Si$_{2}$C (disilicon carbide) (P4$_{2}$/ncm) was studied in r²SCAN, where its mass density equals 2.70 g cm⁻³, its ΔE vs. competing phases equals 231 meV/atom and its cohesive energy of the solid equals 5.62 eV per atom.
Li$_{2}$AlC (R3m) (no spin) was studied in r²SCAN, where its mass density equals 1.37 g cm⁻³, its cohesive energy of the solid equals 3.58 eV per atom and its DOS at the Fermi level equals 0.368 per eV per atom.
Ti$_{2}$AsS (P$\bar{6}$m2) was studied in r²SCAN, where its mass density equals 5.22 g cm⁻³, its ΔE vs. competing phases equals 113 meV/atom, its cohesive energy of the solid equals 5.04 eV per atom and its DOS at the Fermi level equals 0.94 per eV per atom.
MgZn$_{2}$N$_{2}$ (P$\bar{3}$m1) was studied in r²SCAN, where its mass density equals 5.60 g cm⁻³, its ΔE vs. competing phases equals 30 meV/atom and its cohesive energy of the solid equals 3.17 eV per atom.